First-principles data

DFT-r2SCAN gives YGa2Sn (space group P4/mmm, No. 123) a real part of the dielectric function at 633 nm of -15 and a dielectric loss factor ε″ at 633 nm wavelength of 28.